HISS gives P on Ga's site in zinc-blende GaAs (space group F-43m) (net spin 0 μB at charge +2 and 1 μB at charge +1) (remark: this method missed its lab check) a charge-state transition level (2+/+) referenced to the VBM of 0.94 eV and a charge-state transition level (2+/+) under the CBM of 0.78 eV.
G₀W₀@r²SCAN + r²SCAN relaxation energies gives Zr on Ga's site in zinc-blende GaP (space group F-43m) (remark: less sure for a partly filled d or f shell; not converged with the cell's size; not checked against measurements) a charge-state transition level (+/0) referenced to the VBM of 1.50 eV.
DD-PBE0 on r²SCAN geometries predicts that an extra aluminum atom in amorphous hydrogenated silicon carbide (a-SiC:H) with H content of 42% (mean over cells' lowest sites) (remark: not checked against measurements; the glass is a bond-switching model) has a charge-state transition level (+/0) referenced to the VBM of 2.07 eV.
r²SCAN+rVV10 predicts that N-site Pd substitutional in a freestanding hexagonal BN sheet (remark: such values missed their lab check) has a charge-state transition level (+/0) referenced to the VBM of 1.79 eV, a (+1/0) charge transition level relative to the vacuum level of -4.25 eV, a charge-state transition level (0/-) referenced to the VBM of 4.48 eV and a (0/-1) charge transition level relative to the vacuum level of -1.57 eV.
HSE06 predicts that divacancy formed by removing one W atom and an adjacent Se atom from a freestanding 2H-WSe2 monolayer (remark: such values missed their lab check) has a charge-state transition level (0/-) referenced to the VBM of 1.05 eV, a charge-state transition level (0/-) under the CBM of 1.03 eV and a (0/-1) charge transition level relative to the vacuum level of -4.43 eV.
DD-r²SCAN gives As on Hf's site in monoclinic HfO2 (space group P21/c) (net spin 0 μB at charge -3 and 1 μB at charge -4) (remark: one charge is never the lowest (negative U); the same atoms are lower as another defect; it has rearranged away from the named sites) a charge-state transition level (3-/4-) referenced to the VBM of 6.00 eV and a charge-state transition level (3-/4-) under the CBM of 0.58 eV.
DD-RSH-CAM + a hydrogenic model with r²SCAN's band mass predicts that a Si substitutional on In (Si(In)) in ordered In0.125Al0.875N (space group Cm) (an ordered alloy) (remark: this method missed its lab check) has a charge-state transition level (+/0) referenced to the VBM of 5.17 eV and a charge-state transition level (+/0) under the CBM of 0.05 eV.
HSE06 gives a Cr substitutional on Ga (Cr(Ga)) in monoclinic gallium oxide (on the Ga site with 4 O neighbours at a mean 1.84 Å, net spin 0 μB at charge +3 and 1 μB at charge +2) a charge-state transition level (3+/2+) referenced to the VBM of 0.33 eV and a charge-state transition level (3+/2+) under the CBM of 3.88 eV.
DD-r²SCAN gives Re on C's site in C (space group Fd-3m) (in its lowest form at each charge) a charge-state transition level (+/0) referenced to the VBM of 1.72 eV, a pressure coefficient of ε(+1/0) − E_V of 0 meV/GPa and a ∂(E_CBM − ε(+1/0))/∂P of 5 meV/GPa.
rev-vdW-DF2 gives substitutional Zr on the Mo site next to Se vacancy in freestanding 2H-MoSe2 monolayer (remark: such values missed their lab check) a charge-state transition level (+/0) referenced to the VBM of -0.21 eV, a charge-state transition level (+/0) under the CBM of 1.70 eV, a (+1/0) charge transition level relative to the vacuum level of -5.74 eV, a charge-state transition level (0/-) referenced to the VBM of 0.50 eV, a charge-state transition level (0/-) under the CBM of 1.00 eV and a (0/-1) charge transition level relative to the vacuum level of -5.04 eV.
DD-RSH-CAM gives substitutional Cl (Cl(Ge)) in diamond-cubic germanium (space group Fd-3m) (remark: an unsure finite-size correction; spin-orbit coupling matters here, and is left out; a charge may not be stable; not converged with the cell's size; this method missed its lab check) a charge-state transition level (+/0) referenced to the VBM of 0.21 eV, a charge-state transition level (+/0) under the CBM of 0.50 eV, a charge-state transition level (0/-) referenced to the VBM of 0.29 eV and a charge-state transition level (0/-) under the CBM of 0.42 eV.
r²SCAN with HSE06 band edges gives a Co substitutional on Al (Co(Al)) in YAl3N4 (space group Cm) (an ordered alloy, on the 2a site with 4 N neighbours at a mean 1.96 Å) (remark: less sure for a partly filled d or f shell; a charge may not be stable; the host's gap may be too narrow; this method missed its lab check) a charge-state transition level (-/2-) referenced to the VBM of 3.56 eV and a charge-state transition level (-/2-) under the CBM of 0.15 eV.